DFT results

Within DFT (PBEsol), AlFe₂Mn (I4/mmm) is found to have a maximum atom-resolved spin moment of 2.138 μB.

Within LDA+U, the (010) facet of VTiO₄ (Imm2) (9.4 Å thin film) is found to have a maximum atom-resolved spin moment of 0.879 μB.

Within hybrid DFT (HSE06), the (010) facet of ZrMnSrN₃ (P2₁/m) (9.9 Å thin film) is found to have a maximum atom-resolved spin moment of 2.352 μB.

Within r2SCAN+rVV10, VP₂S₆ (R3) is found to have a maximum atom-resolved spin moment of 1.361 μB.